First-principles data

Task: estimate the PET-OMat-S (machine-learned potential) result for Co4Pt4Ni (space group I4/mmm, #139).
Answer: elastic constant C44 115.5 GPa, Poisson's ratio (Hill average) 0.291, longitudinal speed of sound in a polycrystal 4.395 km/s, transverse speed of sound in a polycrystal 2.386 km/s and elastic Debye temperature 335.6 K